Computed values

tetragonal GaKTe$_2$ (#122) by GGA-PBEsol → enthalpy of formation -0.6 eV/atom
AlTe (R3m), at 3 GPa by HSE06+D3(BJ) → calculated min. direct gap 2.544 eV